When Pb3CdSe4 (Amm2, No. 38) is calculated with HSE06 hybrid DFT, the calculated smallest direct gap is 1.148 eV and the median energy of the optical transitions is 3.340 eV.